Computed values

crystal  symmetry  system  functional  remark  result
bond cleavage in isolated TiF(OH)3⁻ giving TiF(OH)2⁻ + OH  -  -  ωB97M-V//ωB97X-D3(BJ)  not checked against measurements  dissociation energy at 0 K 4.71 eV
gas-phase reaction GaH2(NiPr2) → GaH3 + iPrN=CMe2  -  -  PBE0-D3(BJ)  -  magnitude of the transition state's imaginary frequency 714 cm-1; C-H distance in the transition state (breaking bond) 1.649 Å; Ga-N distance in the transition state (breaking bond) 2.033 Å; Ga-H distance in the transition state (forming bond) 1.686 Å
monoclinic ZrO2, space group P21/c, with Ti substituted on 6.25% of the cation sublattice  -  epitaxial constraint: polar phase (111), biaxial strain -1%, orientation of lowest energy for this phase, 1 SQS, Zr30Ti2O64  GGA-PBEsol  not checked against measurements; the monoclinic phase is strongly distorted  calculated band gap (counting any defect levels) 3.35 eV
tetragonal Al3Nb  #139  Nb–vacancy pair on the Al sublattice, D0_22 structure  r2SCAN meta-GGA  this method missed its lab check on diffusion in compounds; uses lower magnetic states in which it wasn't relaxed  migration barrier (in the basal plane) 1.48 eV; activation energy of diffusion, formation plus migration (in the basal plane, stoichiometric crystal at 300 °C) 5.04 eV; migration barrier counted from the lowest metastable state on its path (in the basal plane) 0.70 eV; migration barrier (along c) 1.72 eV; activation energy of diffusion, formation plus migration (along c, stoichiometric crystal at 300 °C) 5.27 eV
SiO2(101) surface (α-cristobalite) bearing 4.9 OH/nm² as single silanols  -  reaction O-HfCl3* + iPrOH → O-HfCl2(OiPr)* + HCl (co-reactant's ligand exchange; following O-H* + HfCl4 → O-HfCl3* + HCl; the grafted Hf is bonded to one O and one OH of the surface), in-plane supercell area 1.63 nm²  r²SCAN+rVV10  -  zero-point correction to the activation barrier (from the adsorbed state) -0.11 eV; zero-point correction to the transition-state energy (relative to the separated reactants) -0.04 eV; zero-point correction to the adsorption energy before reaction 0.07 eV; zero-point correction to the reaction energy (from the separated reactants to the separated products) -0.11 eV
wurtzite AlN  #186  substitutional silicon on the nitrogen site (Si(N)), charge 0, spin 1/2, about C1 symmetry, nucleus: Al with 3 N at 1.86 to 1.89 Å and 1 Si at 2.27 Å, 2.27 Å from the atom with the most spin  PBEsol on HSE06 geometries  the isotropic part lacks core polarization  isotropic ²⁷Al hyperfine coupling a 90.8 MHz; axial ²⁷Al hyperfine coupling b (A∥ = a + 2b) 16.1 MHz
gaseous MoO(NMe2)2  -  name: bis(dimethylamido)oxomolybdenum  ωB97M-V without VV10//ωB97X-D3(BJ)  -  dipole moment 3.54 D
O-vacancy defect in a-In-Ga-Zn-O of metal composition In:Ga:Zn = 4:1:1 (atomic)  -  model 3 (174 atoms/cell)  r²SCAN + transition-state theory  a learned potential made the glass; not checked against measurements  activation energy of the defect's diffusivity (charge +2, 100 to 400 °C) 1.14 eV; log10 of the diffusivity's Arrhenius prefactor in cm²/s (charge +2, 100 to 400 °C) -2.4